Compound & Case & Theory & Remark & Result \\
\hline
amorphous InGaZnO4 (cooled at 270 K/ps) & O atom (bonded to 2 In, 1 Ga and 1 Zn; 2.66 Å from the defect) at an O vacancy holding two H (charge 0; as two H on metals; the missing O was bonded to 2 Ga and 1 Zn; nearest metals Zn at 1.8 Å, Ga at 2.0 Å, Ga at 2.2 Å, In at 3.6 Å and Zn at 3.7 Å) & r2SCAN & such values missed their lab check; a learned potential made the glass; includes a lasting rearrangement of the glass; the sign means little, as η is near 1 & oxygen-17 quadrupolar coupling C_Q -2.21 MHz; EFG asymmetry parameter η 0.98 \\
bare Cu(111) & HfCl4 adsorbed on a full inhibitor layer of 1,2,4-triazole (bound by triazole → C2H2N3* + ½ H2; 5.4 per nm²), 1.48 nm² cell & transition-state theory on optB88-vdW//r2SCAN+rVV10 & not checked against measurements; with estimated vibrations & Arrhenius activation energy for molecular desorption (250 °C) 1.64 eV; common logarithm of k_des in s⁻¹ for the molecularly adsorbed species leaving intact at 150 °C -2.7; common logarithm of k_des in s⁻¹ for the molecularly adsorbed species leaving intact at 250 °C 1.1; common logarithm of k_des in s⁻¹ for the molecularly adsorbed species leaving intact at 350 °C 3.6 \\
HMe-amd adsorbed on Si-terminated IrSi(011) (axes b < a < c) & HMe-amd: N,N'-dimethylacetamidine & r2SCAN+rVV10//rev-vdW-DF2 & the same calculation in rev-vdW-DF2 missed its lab check on binding energies & harmonic ΔG_ads at 200 °C, 10 Pa -1.12 eV; harmonic ΔG_ads at 300 °C, 10 Pa -0.85 eV; harmonic ΔG_ads at 400 °C, 10 Pa -0.57 eV \\
chd adsorbed on Ru(0001) precovered with 2.9 tmm per nm² & 1.02 nm² cell, chd: 1,3-cyclohexadiene, tmm: trimethylenemethane & rev-vdW-DF2 & this method missed its lab check on clean surfaces & adsorption energy (negative values indicate binding) -0.40 eV \\